Simulation summary

| crystal | case | theory | remark | ¹⁷O C_Q [MHz] | η (EFG) |
|---|---|---|---|---|---|
| a-InGaZnO4 at a low density of 5.53 g/cm³ | O atom (neighbours Zn at 1.94 Å (which has 3 O), In at 2.07 Å (6 O), In at 2.10 Å (5 O); 2.61 Å from the defect) at interstitial H (charge -1; as H on metal; nearest metals Zn at 1.8 Å, In at 1.9 Å, Zn at 2.5 Å, Ga at 2.8 Å and In at 3.1 Å) | LAK on r2SCAN geometries | such values missed their lab check; a learned potential made the glass; usually not the lowest form at this charge | 4.15 | 0.17 |